Simulation summary

Crystal  Symmetry  Method  Result
tetragonal Ga2BiP  I-42d, no. 122  r2SCAN+rVV10  mean energy of the filled bismuth 6p states measured from the valence band edge -2.62 eV; P 3p orbital occupancy per atom 3.7; mean energy of the filled phosphorus 3p states measured from the valence band edge -3.88 eV
GeVO4  Cmmm  r2SCAN+U  bulk modulus 262 GPa
cubic TaFe4Ir  F-43m, no. 216  r2SCAN  absorptive part of the interband relative permittivity at 3 eV 14; absorptive part of the interband relative permittivity at 5 eV 13
MgPtIn4  Cmcm  r2SCAN  Pt 5d orbital occupancy per atom 9.1; occupied Pt 5d band center relative to the Fermi level -3.70 eV; In 5s orbital occupancy per atom 1.1; occupied In 5s band center relative to the Fermi level -5.69 eV; In 5p orbital occupancy per atom 2.2; occupied In 5p band center relative to the Fermi level -3.52 eV
monoclinic Tl3CuBr9  Cc, no. 9  r2SCAN+U+rVV10  saturation magnetization 0.027 T
orthorhombic Sr3Ga2O5Cl2  P212121, no. 19  r2SCAN  splitting of the top two valence bands 0.00 eV
SrNi2In  R3m  r2SCAN  abs. cross section per particle volume (small sphere in water, 400–700 nm) 20 μm²/μm³; abs. cross section per particle volume (small sphere in water, 700–1350 nm) 5.0 μm²/μm³
tetragonal Sc3Zn2  P4/mmm, no. 123  r2SCAN  average Bader volume of Sc 15.4 Å^3; average Bader volume of Zn 25.6 Å^3
KLiWO4·H2O  Pbca  r2SCAN+SOC  electronic band gap at the r2SCAN+SOC level 5.70 eV
tetragonal Ni  I4/mmm, no. 139  r2SCAN  product of resistivity and electron mean free path along the least favourable axis 5.33 ×10⁻¹⁶ Ω m²; degree of spin polarization of the current 5 %
monoclinic CuAsO4  C2/m, no. 12  r2SCAN+rVV10 shifted to the HSE06 gap  static index of refraction (electronic only) 2.33; high-frequency relative permittivity 5.44; n at 589 nm 2.74; birefringence in the long-wavelength limit 0.825; birefringence at 589 nm 1.268; energy at which direct absorption first reaches 1 per micrometre 2.49 eV
orthorhombic Li2RhO3  Fddd, no. 70  HSE06  calculated energy gap 1.23 eV